Simulation summary

crystal & symmetry & system & functional & remark & calculated band gap [eV] & experiment \\
\hline
h-BN & P63/mmc & -2% uniaxial strain along [1-100] & HSE06@PBE & doubtful: the cell may not be fully relaxed & 4.86 & unstrained BN (hexagonal, P63/mmc): band gap 6.4 eV (approximate) \\
zinc-blende InP & - & - & PBE0 & - & 1.91 & band gap 1.35 eV (300 K) \\
ordered In₀.₂Ga₀.₄Al₀.₄P & Cm, No. 8 & lattice fixed to that of InGa₂Al₂As₅ & HSE06@PBE & - & 1.86 & - \\
ordered Sn₀.₆Ge₀.₄ & P4/mbm, No. 127 & uniaxially strained by +1% along [110] & PBE & - & 0.00 & - \\
ZrPbO₃ & Pm-3m, No. 221 & lattice fixed to that of PbTiO₃ & PW91 & - & 2.48 & - \\
HgPb2TeO6 & Fm-3m & - & HSE06 & - & 1.34 & - \\
Zr₃Ge₃N₈ & R3, No. 146 & +2% (0001) biaxial strain & PBEsol & - & 2.05 & - \\
beta-cristobalite SiO₂ & I-42d, No. 122 & - & HSE06@PBE & - & 7.54 & SiO2 (amorphous): band gap 8.8 eV (photoconductivity threshold taken as the gap) \\
wurtzite GaN & P63mc & at 12 GPa & PBE & - & 2.31 & GaN (2H, P63mc) at ambient pressure: band gap 3.39 eV (300 K) \\
Cd₃SSe₂ & R3, No. 146 & - & PBEsol & - & 0.64 & - \\
ZrSrO₂S & P4/mmm, No. 123 & - & r2SCANh & - & 3.18 & - \\
ordered MoS₁.₅Te₀.₅ & P3m1, No. 156 & uniaxially strained by -1% along [11-20] & HSE06 & - & 0.64 & - \\